{"formula": "the reaction Ti(NH3)Cl2* → Ti(NH2)Cl2* + H* on N/Ti-terminated TiN(100)", "xc": "RPBE//rev-vdW-DF2", "activation barrier from the adsorbed reactant [eV]": 0.92}
{"formula": "elementary step CH4* + * → CH3* + H* on NbSi2(10-12) with Si termination", "xc": "r2SCAN+rVV10//rev-vdW-DF2", "remark": "the same calculation in rev-vdW-DF2 missed its lab check; the surface itself rearranges", "activation barrier from the adsorbed reactant [eV]": 0.99, "energy of the transition state relative to the gas-phase reactant [eV]": 0.85}
{"formula": "isolated neutral Na–S diatomic system", "case": "lowest electronic state found, classical scattering by the repulsive part of the potential, by centre-of-mass energy", "xc": "scalar-relativistic Hartree-Fock", "remark": "not checked against measurements", "momentum-transfer cross section (at 100 eV) [Å²]": 2.48, "momentum-transfer cross section (at 300 eV) [Å²]": 1.36, "momentum-transfer cross section (at 1000 eV) [Å²]": 0.624, "momentum-transfer cross section (at 3000 eV) [Å²]": 0.246}
{"formula": "the gas-phase reaction Si(OtBu)4 + HF → SiF(OtBu)3 + tBuOH", "xc": "transition-state theory on r2SCAN-D4//PBE0-D3(BJ)", "remark": "not checked against measurements; the barrier from the reactants' complex may be much higher", "log10 of the rate per molecule in s⁻¹ under 100 Pa of the co-reactant (200 °C)": -5.1, "log10 of the rate per molecule in s⁻¹ under 100 Pa of the co-reactant (300 °C)": -3.7, "log10 of the rate per molecule in s⁻¹ under 100 Pa of the co-reactant (400 °C)": -2.8}